Dilute-limit C incorporation in ordered Hf$_{0.25}$Ti$_{0.75}$N in Cmmm was studied in r²SCAN, where its N-site substitutional solution enthalpy of C equals -1.36 eV, its solution energy of C on the N site at saturation equals 0.16 eV and its ΔV per C-for-N substitution equals 1.3 Å3.
Within r²SCAN, dilute-limit C incorporation in MgTi$_5$N$_6$ in C2/m is found to have a N-site substitutional solution enthalpy of C of -0.50 eV, a solution energy of C on the N site at saturation of 0.27 eV and a ΔV per C-for-N substitution of 1.6 Å3.
A dilute C solute in Hf4Zr3N8 in C2/m was studied in r²SCAN, where its N-site substitutional solution enthalpy of C equals 0.34 eV, its solution energy of C on the N site at saturation equals 0.34 eV and its ΔV per C-for-N substitution equals 2.4 Å3.
Within r²SCAN, dilute-limit C incorporation in Nb$_3$N in Pnma is found to have a N-site substitutional solution enthalpy of C of -1.45 eV, a solution energy of C on the N site at saturation of 0.32 eV and a ΔV per C-for-N substitution of 1.4 Å3.